formula  theory  remark  log10 k_des(200 °C) in s⁻¹  log10 k_des(300 °C) in s⁻¹  log10 k_des(400 °C) in s⁻¹
cyclo[C(CH2CH3)CH2CH2CH2CH] adsorbed on Mo(110)  detailed balance with unit sticking on r2SCAN+rVV10//rev-vdW-DF2  the same calculation in rev-vdW-DF2 missed its lab check on binding energies  -2.9  0.8  3.4